{"compound": "amorphous InGaZnO4 of low density (5.53 g/cm³)", "system": "In atom (with a share of the trapped electrons; neighbours O at 2.16, 2.18, 2.18 and 2.34 Å; nearest metal Zn at 2.57 Å; 2.91 Å from the defect) at interstitial H (charge -1; as a hydroxyl; nearest metals Ga at 2.4 Å, Zn at 2.5 Å, Ga at 2.7 Å, In at 2.9 Å and Zn at 3.0 Å)", "method": "HSE06 on r2SCAN geometries", "remark": "such values missed their lab check, which had only other elements; a learned potential made the glass; metals trap two of the electrons, and in HSE06 such forms are almost never as stable as charge +1; includes a lasting rearrangement of the glass", "quadrupole coupling constant C_Q of ¹¹⁵In [MHz]": -369, "electric-field-gradient (EFG) asymmetry η": 0.27}